First-principles data

According to r2SCAN meta-GGA, ZrAgSn in I4mm has an average volume per atom of 21 Å3/atom.
According to DFT (PBEsol), Sr2P in I4_1/amd (remark: doubtful) has a 300 K lattice-scattering resistivity in the basal plane of 211.4 micro-ohm cm, a c-axis electron-phonon resistivity at 300 K of 195.1 micro-ohm cm, an electron-phonon coupling strength λ of 0.437 and a mean free path of electrons at 300 K of 2.345 nm.